First-principles data

PBE0-D3(BJ)//ωB97X-D3(BJ) run on gaseous GeCl3(NEt2), name: trichloro(diethylamino)germane (remark: not checked against measurements; the ion is at best metastable) finished: adiabatic ionization energy = 8.09 eV